Computed values

the gas-phase reaction LaCl3 + H2O → LaCl2(OH) + HCl was studied in CCSD(T)//PBE0-D3(BJ) (remark: not checked against measurements), where its reaction enthalpy at 298 K equals 41.0 kJ/mol.
Within ωB97M(2)//PBE0-D3(BJ), the gas-phase reaction Se(NMe2)2 → SeH(NMe2) + MeN=CH2 (remark: not checked against measurements) is found to have a reaction enthalpy at 298 K of 56.7 kJ/mol.
the vapor-phase oxidative addition of CH4 at the metal center of Ru(dmbd)(CO)2 leading to RuH(dmbd)(CH3)(CO)2 (dmbd: 2,3-dimethylbutadiene) was studied in PW6B95-D3(BJ)//ωB97X-D3(BJ) (remark: the same calculation in ωB97M-V missed its lab check on transition metals' reaction enthalpies; a species has a lower, rearranged form; the path may end in a higher isomer of the product), where its reaction enthalpy at 298 K equals 46.1 kJ/mol.
the gas-phase reaction Al(C2H5)2(MeCp) → Al(C2H5)(MeCp) + C2H5 was studied in optB88-vdW//PBE0-D3(BJ) (remark: not checked against measurements), where its reaction enthalpy at 298 K equals 276.7 kJ/mol.
the gas-phase silylation HfI4 + Si2H6 → Hf(SiH3)I3 + SiH3I was studied in CCSD(T)//ωB97X-D3(BJ) (remark: not checked against measurements), where its reaction enthalpy at 298 K equals 114.8 kJ/mol.
Within PW6B95-D3(BJ)//ωB97X-D3(BJ), the vapor-phase conversion of Ni(PF3)3 into NiH2(PF3)3 via H2 oxidative addition (remark: the same calculation in ωB97M-V missed its lab check on transition metals' reaction enthalpies; a species has a lower, rearranged form) is found to have a reaction enthalpy at 298 K of 17.3 kJ/mol.
the gas-phase reaction Al(CH3CH(CH2)CH3)2I → Al(CH3CH(CH2)CH3)(CH3)I + CH3CHCH2 was studied in CCSD(T)//PBE0-D3(BJ) (remark: not checked against measurements), where its reaction enthalpy at 298 K equals 79.9 kJ/mol.
Within r2SCAN-D4//PBE0-D3(BJ), the gas-phase reaction SiH3(NiPr2) + NH3 → SiH2(NH2)(NiPr2) + H2 is found to have a reaction enthalpy at 298 K of -54.8 kJ/mol.
Within PBE0-D3(BJ), the gas-phase reaction Hf(iPr)Cl3 → HfHCl3 + propene (remark: not checked against measurements) is found to have a reaction enthalpy at 298 K of 134.8 kJ/mol and a reaction entropy at 298 K and 1 bar of 159 J/(mol K).
the gas-phase oxidative addition Ir(EtCp) + CH3OH → IrH(CH3O)(EtCp) was studied in ωB97M-V//ωB97X-D3(BJ) (remark: this method missed its lab check on transition metals' reaction enthalpies; strong spin-orbit coupling is left out), where its reaction enthalpy at 298 K equals -270.2 kJ/mol, its Gibbs energy of reaction at 100 °C and 1 bar equals -199.9 kJ/mol, its Gibbs energy of reaction at 200 °C and 1 bar equals -180.3 kJ/mol, its Gibbs energy of reaction at 300 °C and 1 bar equals -160.7 kJ/mol and its Gibbs energy of reaction at 400 °C and 1 bar equals -141.2 kJ/mol.
Within PBE0-D3(BJ), the gas-phase reaction Si(OMe)4 + H2O → Si(OH)(OMe)3 + MeOH (remark: not checked against measurements) is found to have a reaction enthalpy at 298 K of 2.4 kJ/mol and a reaction entropy at 298 K and 1 bar of 26 J/(mol K).
Within PW6B95-D3(BJ)//ωB97X-D3(BJ), the gas-phase ligand-exchange reaction In(CH3)3 + BCl3 → In(CH3)2Cl + BCl2CH3 (remark: not checked against measurements) is found to have a reaction enthalpy at 298 K of -105.0 kJ/mol.
the gas-phase reaction GeH3F → GeH2 + HF was studied in PBE0-D3(BJ) (remark: not checked against measurements), where its reaction enthalpy at 298 K equals 202.1 kJ/mol and its reaction entropy at 298 K and 1 bar equals 142 J/(mol K).
Within ωB97M-V//PBE0-D3(BJ), the gas-phase reaction Te(NEtMe)2 → Te(NHMe)(NEtMe) + C2H4 (remark: not checked against measurements) is found to have a reaction enthalpy at 298 K of 78.6 kJ/mol, a Gibbs energy of reaction at 298 K and 1 bar of 26 kJ/mol, a Gibbs energy of reaction at 500 K and 1 bar of -10 kJ/mol and a Gibbs energy of reaction at 700 K and 1 bar of -46 kJ/mol.
the gas-phase reaction SiBr2 → SiBr + Br was studied in CCSD(T)//PBE0-D3(BJ), where its reaction enthalpy at 298 K equals 354.9 kJ/mol.
Within CCSD(T)//ωB97X-D3(BJ), the gas-phase abstraction MoOF4 + SiH3 → MoOF3 + SiH3F (remark: the same calculation in ωB97M-V missed its lab check on transition metals' reaction enthalpies) is found to have a reaction enthalpy at 298 K of -200.8 kJ/mol.
Within r2SCAN-D4//ωB97X-D3(BJ), the gas-phase reaction CoCp(CO) + Si(NH2)(OSiH3)3 → CoH(NHSi(OSiH3)3)Cp(CO) (second reactant: a molecular model of an amino group on oxide; surface modeled: silicon oxynitride) (remark: not checked against measurements) is found to have a reaction enthalpy at 298 K of -9.7 kJ/mol.
Within PBE0-D3(BJ), the gas-phase reaction Sn(OtBu)4 + H2O → Sn(OH)(OtBu)3 + tBuOH (remark: not checked against measurements) is found to have a reaction enthalpy at 298 K of 9.6 kJ/mol and a reaction entropy at 298 K and 1 bar of 57 J/(mol K).
the reaction SiHCl3(g) + SiH2Cl2(g) → SiHCl2SiHCl2(g) + HCl(g) was studied in ωB97M-V//ωB97X-D3(BJ) (remark: not checked against measurements), where its reaction enthalpy at 298 K equals 104.3 kJ/mol, its Gibbs energy of reaction at 100 °C and 1 bar equals 109.7 kJ/mol, its Gibbs energy of reaction at 200 °C and 1 bar equals 111.8 kJ/mol, its Gibbs energy of reaction at 300 °C and 1 bar equals 114.0 kJ/mol and its Gibbs energy of reaction at 400 °C and 1 bar equals 116.1 kJ/mol.
the gas-phase abstraction Ir(EtCp)(chd) + H → Ir(cyclo[CH2CHCHCHCHCH])(EtCp) + H2 (chd: 1,3-cyclohexadiene) was studied in ωB97M-V//ωB97X-D3(BJ) (remark: this method missed its lab check on transition metals' reaction enthalpies), where its reaction enthalpy at 298 K equals -54.1 kJ/mol, its Gibbs energy of reaction at 100 °C and 1 bar equals -66.7 kJ/mol, its Gibbs energy of reaction at 200 °C and 1 bar equals -70.4 kJ/mol, its Gibbs energy of reaction at 300 °C and 1 bar equals -74.3 kJ/mol and its Gibbs energy of reaction at 400 °C and 1 bar equals -78.2 kJ/mol.
gas-phase abstraction from AlH(CH3)2 by atomic chlorine to form AlH(CH2)(CH3) and HCl was studied in PBE0-D3(BJ)//ωB97X-D3(BJ), where its reaction enthalpy at 298 K equals -23.8 kJ/mol.
Within CCSD(T)//ωB97X-D3(BJ), the vapor-phase conversion of PtCl2(CO)2 into Pt(NH2)2Cl2(CO)2 via N2H4 oxidative addition (remark: the same calculation in ωB97M-V missed its lab check on transition metals' reaction enthalpies) is found to have a reaction enthalpy at 298 K of 50.2 kJ/mol.
Within ωB97M-V//ωB97X-D3(BJ), the gas-phase silylation Rh(acac)3 + SiH4 → Rh(SiH3)(acac)2 + Hacac (Hacac: acetylacetone (enol), acac: acetylacetonate) (remark: not checked against measurements) is found to have a reaction enthalpy at 298 K of -1.3 kJ/mol, a Gibbs energy of reaction at 100 °C and 1 bar of -28.0 kJ/mol, a Gibbs energy of reaction at 200 °C and 1 bar of -35.7 kJ/mol, a Gibbs energy of reaction at 300 °C and 1 bar of -43.4 kJ/mol and a Gibbs energy of reaction at 400 °C and 1 bar of -51.2 kJ/mol.
Within PBE0-D3(BJ), the gas-phase reaction Mo(EtCp)2H2 → Mo(EtCp)2 + H2 (remark: not checked against measurements) is found to have a reaction enthalpy at 298 K of 110.3 kJ/mol and a reaction entropy at 298 K and 1 bar of 145 J/(mol K).